Crystal	Symmetry	System	Method	Result	experimental value
ZrTiSi$_{2}$	Pmc2$_{1}$	-	GGA-PBE	mean density of states in a window of roughly ±0.2 eV centred on E$_{F}$ 0.292 states/eV per atom	-
α-Ga2O3	R-3c	N substituting for O, 16.7% N	r²SCAN	net spin magnetic moment per cell 1 μ_B; maximum local spin moment 0.621 μ_B	-
HfSiO$_{4}$	Cmmm	-	SevenNet-0 (machine-learned potential)	formation energy -2.96 eV atom⁻¹	HfSiO4 (hafnon (zircon structure), I41/amd): formation enthalpy = -2050.6 kJ/mol (298 K, drop solution calorimetry)
Bi2TeSe2	C2/m	sheet, 2 layers	PBE+D3(BJ)	⟨d$_{NN}$⟩ 2.932 Å; height difference Δz between the highest and lowest atoms 17.22 Å; avg. interlayer spacing 9.816 Å	-
ZrO$_{2}$	-	(010)-cut slab, about 10 Å thick, with S for the outermost O	GGA-PBE	⟨d$_{NN}$⟩ 2.183 Å; height difference Δz between the highest and lowest atoms 10.02 Å; distance from a substituent to the closest unsubstituted atom of the slab 2.619 Å	-
RhAl	-	(110)-cut slab, about 8 Å thick, with Ti for the outermost Al	PW91	mean density of states in a window of roughly ±0.2 eV centred on E$_{F}$ 0.815 states/eV per atom	-
Sb4SeTe5	C2/m	sheet, 2 layers	HSE06@PBE	E$_{vac}$ − E$_{VBM}$ 4.81 eV	-
Pb3C2Ge	P3m1	neutral Pb vacancy (next to 1 C), 24-atom cell, from the pure elements	GGA-PBE	formation enthalpy -0.38 eV	-
γ-Y$_{2}$Si$_{2}$O$_{7}$	-	-	HSE06@PBE	calculated E$_{g}$ (direct) 6.843 eV	-
In$_{2}$BAs$_{3}$	P3m1	neutral vacant As site (Va$_\text{As}$) (next to 1 B), under +3% of biaxial strain in the (0001) plane (on the ordered crystal's own axes), 24-atom cell, from the pure elements	PET-OMat-S (machine-learned potential)	formation enthalpy 1.87 eV	-
GeFe2O4	Fd-3m	Ga substituting for Ge, 1 in 4	r²SCAN	mean density of states in a window of roughly ±0.4 eV centred on E$_{F}$ 0.344 states/eV per atom; spin polarization near the Fermi level -98.72 %; net spin magnetic moment per cell 33.01 μ_B; maximum local spin moment 3.527 μ_B	-
Ti$_{2}$TaCo$_{9}$	P4/mmm	-	PET-OMat-S (machine-learned potential)	single-crystal elastic constant C44 148.2 GPa; isotropic Poisson ratio (VRH) 0.287	-